With PBE, we obtain for monoclinic As4 Au4 Ca1 Sr1 (space group No. 12) (remark: doubtful: it includes the strain energy of another functional's geometry) a formation energy of -0.46 eV per atom.
With WC, we obtain for HfTi3Si8 (space group C222) (+1% biaxial strain in the (001) plane) a computed bandgap of 0.00 eV.